Relaxed structures from a DFT study of the reaction AlH(CH3)2* → AlH(CH3)* + CH3* on Al-terminated θ-CuAl2(001) precovered with 2.2 hfac per nm²

They can include metastable forms and reference structures, such as a clean host or a free molecule. Learned potentials proposed many of the starting structures, and made any amorphous part.

A slab (Al80C20Cu30F24H4O8), relaxed in rev-vdW-DF2 with the first 60 atoms held:
166
Lattice="13.5152 0 0 0 13.5152 0 0 0 25" pbc="T T F"
Al 2.275 0.068 6
Al 5.474 0.428 6
Al 13.447 2.275 6
Al 3.131 2.635 6
Al 7.681 2.771 6
Al 10.88 3.131 6
Al 5.338 4.978 6
Al 8.537 5.338 6
Al 13.087 5.474 6
Al 2.771 5.834 6
Al 10.744 7.681 6
Al 0.428 8.041 6
Al 4.978 8.177 6
Al 8.177 8.537 6
Al 2.635 10.384 6
Al 5.834 10.744 6
Al 10.384 10.88 6
Al 0.068 11.24 6
Al 8.041 13.087 6
Al 11.24 13.447 6
Cu 0 0 7.218
Cu 9.461 1.352 7.218
Cu 5.406 2.703 7.218
Cu 1.352 4.055 7.218
Cu 10.812 5.406 7.218
Cu 6.758 6.758 7.218
Cu 2.703 8.109 7.218
Cu 12.164 9.461 7.218
Cu 8.109 10.812 7.218
Cu 4.055 12.164 7.218
Al 3.987 0.924 8.435
Al 7.186 1.284 8.435
Al 11.736 1.419 8.435
Al 1.419 1.779 8.435
Al 9.393 3.627 8.435
Al 12.591 3.987 8.435
Al 3.627 4.122 8.435
Al 6.826 4.482 8.435
Al 1.284 6.33 8.435
Al 4.482 6.69 8.435
Al 9.033 6.826 8.435
Al 12.232 7.186 8.435
Al 6.69 9.033 8.435
Al 9.889 9.393 8.435
Al 0.924 9.529 8.435
Al 4.122 9.889 8.435
Al 12.096 11.736 8.435
Al 1.779 12.096 8.435
Al 6.33 12.232 8.435
Al 9.529 12.591 8.435
Cu 0 0 9.653
Cu 9.461 1.352 9.653
Cu 5.406 2.703 9.653
Cu 1.352 4.055 9.653
Cu 10.812 5.406 9.653
Cu 6.758 6.758 9.653
Cu 2.703 8.109 9.653
Cu 12.164 9.461 9.653
Cu 8.109 10.812 9.653
Cu 4.055 12.164 9.653
Al 5.557 0.418 10.713
Al 2.618 10.428 10.716
Al 0.104 11.261 10.729
Al 10.939 3.118 10.767
Al 8.486 5.323 10.847
Al 13.097 5.492 10.801
Al 2.801 5.842 10.793
Al 10.701 7.72 10.768
Al 0.414 8.026 10.825
Al 5.844 10.71 10.847
Al 11.237 13.391 10.831
Al 2.299 0.078 10.913
Al 0.01 2.27 10.877
Al 3.146 2.623 10.879
Al 7.671 2.76 10.909
Al 5.347 4.993 10.864
Al 4.979 8.174 10.89
Al 8.132 8.575 10.889
Al 10.378 10.857 10.934
Al 8.116 13.075 10.872
Cu 5.415 2.753 12.112
Cu 10.759 5.427 12.11
Cu 2.671 8.164 12.064
Cu 12.213 9.494 12.089
Cu 4.111 12.194 12.103
Cu 0.078 0.044 12.156
Cu 9.464 1.351 12.169
Cu 1.393 4.048 12.162
Cu 6.747 6.832 12.175
Cu 8.159 10.824 12.186
Al 1.017 9.784 12.927
Al 11.784 1.567 13.007
Al 9.145 7.058 13.027
Al 6.424 12.469 12.992
Al 4.208 0.926 13.124
Al 9.347 3.688 13.068
Al 12.561 4.088 13.093
Al 3.662 4.35 13.146
Al 1.271 6.363 13.11
Al 12.241 7.201 13.094
Al 4.021 9.971 13.053
Al 12.255 11.767 13.064
Al 4.371 6.915 13.323
Al 7.212 1.465 13.426
Al 1.248 1.963 13.449
Al 6.451 4.741 13.382
Al 6.947 9.108 13.449
Al 10.111 9.486 13.443
Al 1.915 12.209 13.39
Al 9.348 12.735 13.442
O 2.755 1.176 14.297
O 7.893 4.014 14.28
O 5.252 9.332 14.308
O 10.881 12.004 14.306
O 5.158 4.494 14.723
O 8.322 12.774 14.934
O 0.286 2.097 14.97
C 4.817 8.085 15.011
O 7.787 8.583 14.956
C 2.367 13.45 15.032
C 7.608 2.774 15.066
C 10.559 10.762 15.073
F 9.988 2.869 15.21
F 2.768 9.303 15.322
F 12.958 10.681 15.264
F 4.742 13.357 15.288
C 5.345 3.643 15.776
C 7.184 7.744 15.816
C 1.193 0.1 15.92
C 0.31 1.111 15.881
C 6.417 2.854 15.94
C 5.868 7.473 15.857
C 3.659 8.446 15.936
C 11.77 10.426 15.938
C 8.46 11.861 15.917
C 3.538 13.091 15.933
C 8.824 2.659 15.973
F 9.137 6.417 16.011
C 9.424 10.932 15.999
F 11.519 0.708 16.166
F 3.01 3.529 16.167
F 2.962 7.339 16.284
F 11.779 9.118 16.278
F 6.219 11.242 16.319
F 3.522 11.787 16.258
F 8.933 1.472 16.567
H 5.509 6.752 16.591
C 8.164 7.066 16.739
H 1.077 12.849 16.689
C 12.647 1.147 16.822
H 6.437 2.196 16.813
C 4.223 3.72 16.777
H 9.376 10.214 16.817
F 8.874 3.607 16.931
C 7.312 11.836 16.894
F 3.604 0.276 17.083
F 4.027 9.066 17.077
F 11.864 11.14 17.079
F 12.379 2.4 17.251
F 4.162 4.954 17.349
F 6.921 13.083 17.262
F 7.59 6.157 17.546
F 8.823 7.96 17.521
F 4.339 2.82 17.764
F 12.805 0.356 17.9
F 7.589 11.142 18.015
